Calculated properties

Q: What does PBEsol on HSE06 geometries give for As on Si's site next to a vacancy of Si in 4H-SiC [P63mc] (4H polytype, charge -2, spin 1/2, on the quasi-cubic site of Si and the quasi-cubic site of Si, about C1 symmetry, nucleus: C with 3 Si at 1.78 Å, 3.38 Å from the atom with the most spin)?
A: The carbon-13 contact hyperfine coupling is 28.5 MHz, the dipolar ¹³C hyperfine coupling constant T (A∥ = a_iso + 2T) is 16.7 MHz and the Voronoi spin population of the atom is 0.188 electrons.

Q: What does PBEsol on HSE06 geometries give for N(C) in C [Fd-3m, No. 227] (charge 0, spin 1/2, about C3v symmetry, nucleus: C with 4 C at 1.53 to 1.54 Å, 3.73 Å from the atom with the most spin, mean of 3 alike)?
A: The carbon-13 contact hyperfine coupling is 13.4 MHz, the dipolar ¹³C hyperfine coupling constant T (A∥ = a_iso + 2T) is 1.07 MHz and the Voronoi spin population of the atom is 0.010 electrons.